At the r2SCAN+D3(BJ)-ATM level, orthorhombic Ti4Sr4O11 [Pmm2] shows a magnetization M of 0.10 μ_B/atom.
At the DFT-PBEsol level, the (100) face of monoclinic Ni5Pt2 [C2/m] (7.9 Å slab) shows a magnetization M of 0.64 μ_B/atom.
At the vdW-DF level, the (100) face of α-VSr2O4 (3.8 Å slab) shows a magnetization M of 0.14 μ_B/atom.
According to PBEsol+SOC, cubic SnNiMn [F-43m] has a magnetization M of 1.12 μ_B/atom.
According to HISS, the (001) surface of IrCo [I41/amd] (7.4 Å film) has a magnetization M of 1.33 μ_B/atom.
According to hybrid DFT (HSE06), the (010) face of monoclinic MnCrY2O6 [P21/c] (11.3 Å slab) (remark: not the ground state) has a magnetization M of 0.70 μ_B/atom.
At the hybrid DFT (HSE06) level, the (11-20) face of rhombohedral AlRuLa2O6 [R-3] (8.3 Å slab) shows a magnetization M of 0.10 μ_B/atom.
At the HISS level, the (100) face of orthorhombic ScSmO3 [Pnma] (5.7 Å slab) shows a magnetization M of 1.00 μ_B/atom.
At the DFT (r2SCAN) level, tetragonal Co4ScSb2 [P42/mnm] shows a magnetization M of 0.88 μ_B/atom.
According to BEEF-vdW, tetragonal ZrTiCrN3 [I4mm] has a magnetization M of 0.39 μ_B/atom.
At the HISS level, the (110) face of tetragonal NiCoFe3 [P4mm] (3.5 Å slab) shows a magnetization M of 2.50 μ_B/atom.
According to DFT (r2SCAN), hexagonal CoO [P63mc] (remark: not the ground state) has a magnetization M of 1.50 μ_B/atom.
According to r2SCAN+rVV10, tetragonal Co3Ti2Sc [P4/mmm] has a magnetization M of 0.34 μ_B/atom.
At the SOGGA level, orthorhombic Al2CoPt6 [Fmmm] shows a magnetization M of 0.22 μ_B/atom.
At the DFT (LDA) level, the (110) surface of Sc5CoAg4 [P4/mmm] (4.6 Å film) (remark: doubtful) shows a magnetization M of 0.00 μ_B/atom.
At the DFT-PBEsol level, the (100) face of tetragonal NiMnSrGe2 [I-4m2] (8.3 Å slab) shows a magnetization M of 0.59 μ_B/atom.
At the DFT (r2SCAN) level, the (11-20) face of trigonal Cr2YO6 [P-31m] (9.8 Å slab) shows a magnetization M of 0.33 μ_B/atom.
According to hybrid DFT (HSE06), RuAgCu2 [P3m1] (remark: doubtful) has a magnetization M of 0.35 μ_B/atom.
According to vdW-DF2, orthorhombic CoWTi2 [Cmmm] has a magnetization M of 0.05 μ_B/atom.
According to DFT-PBEsol, the (10-11) face of hexagonal Mn3Ge [P63/mmc] (6.0 Å slab) (remark: doubtful) has a magnetization M of 1.01 μ_B/atom.
At the WC level, the (110) face of tetragonal Mn2CrSi [P4/mmm] (3.9 Å slab) (remark: doubtful) shows a magnetization M of 0.58 μ_B/atom.
According to LDA (VWN), L12 FeNi3 [Pm-3m] has a magnetization M of 1.16 μ_B/atom. In experiments on FeNi3 (Pm-3m), the saturation moment per atom is 1.2 μB (Cu3Au type, ordered, approximate).
At the HISS level, a (100)-oriented film of Pd2PtCo3 (≈11-Å-thick layer with the outermost Pd substituted by Ni, indices in the ordered crystal's lattice basis) shows a magnetization M of 1.40 μ_B/atom.
At the HISS level, the (100) face of orthorhombic NiSeO3 [Pnma] (8.8 Å slab) (remark: not the ground state) shows a magnetization M of 0.40 μ_B/atom.